Calculated properties

Crystal  Symmetry  System  Theory  Remark  Dissociation barrier of adsorbed CO₂ (RPBE) [eV]  Dissociative adsorption barrier of gas-phase CO₂ (RPBE) [eV]  RPBE energy of the CO₂ dissociation transition state relative to the gas-phase molecule and clean surface [eV]
BaPdPtIn₂ intermetallic  No. 129  (112) surface  RPBE  on (112), C next to Pd, O to Ba and In  1.18  0.81  0.81